We ran GGA-PBEsol on the (010) surface of orthorhombic MnCoSi (space group Pnma) (5.4 Å film) and found that its surface energy per unit area is 2.7 J m⁻².
We ran rSCAN on the ordered Cd0.5Hg0.5Te(11-20) surface (space group R3m) (slab thickness = 9.4 Å) (remark: doubtful: it includes the strain energy of another functional's geometry) and found that its surface energy per unit area is 0.2 J m⁻².
We ran r²SCAN on the (100) surface of Ga5As2Sb3 (space group Imm2) (8.4 Å film) and found that its surface energy per unit area is 0.6 J m⁻².
We ran GGA-PBE on the PdAu(11-20) surface (space group R-3m) (slab thickness = 9.9 Å) (remark: doubtful: it includes the strain energy of another functional's geometry) and found that its surface energy per unit area is 1.3 J m⁻².